Calculated properties

scalar-relativistic r²SCAN predicts that a pair of neutral Ti and Y atoms in vacuum (lowest-energy spin-unrestricted solution found) has a mean-square total spin ⟨S²⟩ at a distance of 2 Å of 8.85 and a mean-square total spin ⟨S²⟩ at a distance of 2.2 Å of 9.04.
rev-vdW-DF2 gives the reaction Ir(MeCp)(cod)* → Ir(cyclo[C(CH2)CHCHCHCH])(cod)* + H* on Ir(111) (cod: 1,5-cyclooctadiene) (remark: this method puts whole depositions too far uphill) an energy of reaction with all species adsorbed separately of -2.85 eV.
LC-ωPBE-D3(BJ)/SMD//B3LYP-D4 predicts that H2SO4 + In(OH)2(AsH2)(H2O) → S(O)2(OH)(OIn(OH)2(H2O)) + AsH3 in water (in pure water, 1 M undissociated molecules, continuum solvation only) (remark: checked against only a few measurements) has a ΔG_rxn at 25 °C of -53.2 kJ mol⁻¹.
PBEsol ΔSCF on r²SCAN+rVV10 geometries predicts that a C atom (bonded to 3 H and Zn) of intact adsorbed ZnMe2 on pristine am-InGaZnO4 surface (0.86 nm⁻² coverage) (remark: its lab check passed, but had no case like this; one small patch, and a learned potential made the glass; at best metastable, as a reacted form is lower) has a C 1s core-electron binding energy (CEBE) from the adsorbate-free substrate's vacuum level on a scale anchored to one measured line of 289.20 eV.